Calculated properties

Within r²SCAN, UAu2Si2 in I4/mmm is found to have a reflectance at 589 nm of 51.99 %, a refractive index at 589 nm of 3.540, an extinction coefficient at 589 nm of 2.980, a refractive index at 193 nm of 1.808 and an extinction coefficient at 193 nm of 2.084.